BaRh2Sn2 in I4/mmm, no spin | r2SCAN | bulk modulus B_0: 66 GPa